{"formula": "orthorhombic CaO6PbZr2", "sg": "No. 26", "xc": "r2SCANh, of the electrons alone, at long wavelengths", "refraction index": 2.170, "refractive index anisotropy (Δn)": 0.025}